First-principles data

| Crystal | Symmetry | Functional | Result |
|---|---|---|---|
| Sc2Ni6P5 | I4/mmm | r²SCAN | nearest neighbours (Ni–P) 2.20 Å; nearest neighbours (P–P) 2.20 Å; nearest neighbours (Sc–P) 2.85 Å |
| Sc2Pd9Bi | P4/mmm | r²SCAN | nearest neighbours (Sc–Pd) 2.78 Å; nearest neighbours (Pd–Pd) 2.79 Å; nearest neighbours (Pd–Bi) 2.84 Å |
| GeNb(PO4)3 | R3c | HSE | calculated band gap 4.77 eV |
| Cs2OsBr2Cl4 | I4/mmm | r2SCAN+rVV10 | largest spin moment within a sphere 1.21 μB |